Computed values

We ran r2SCAN meta-GGA on InB2N3 in #176 (P = 3 GPa) and found that its CBM effective mass is 0.28 m_e. When Ag3InAl2Se6 in I-4 (at 4 GPa) is calculated with r2SCAN meta-GGA, the CBM effective mass is 0.15 m_e. When Cd3S2Te in Cm (+4.5% biaxial strain in the (001) plane, other dimensions held) is calculated with HSE06 hybrid DFT, the CBM effective mass is 0.13 m_e. We ran MGGAC on C5H8N4O4 in #9 and found that its CBM effective mass is 4.16 m_e. When Pb3MgS4 in #123 is calculated with optB86b-vdW, the CBM effective mass is 0.15 m_e. When Ag2HgSnSe2Te2 in C2 is calculated with mBJ (remark: doubtful: the gap is so narrow that the bands may be inverted), the CBM effective mass is 0.06 m_e. We ran optB88-vdW on AuBiTe in #15 (remark: doubtful: the gap is so narrow that the bands may be inverted) and found that its CBM effective mass is 0.15 m_e. We ran GFN1-xTB (tight binding) on 21H-SiC in P3m1 (+2% biaxial strain in the (0001) plane, other dimensions held) and found that its CBM effective mass is 0.70 m_e. As measured, unstrained SiC (phase not stated) has an electron mass of 0.6 m_e.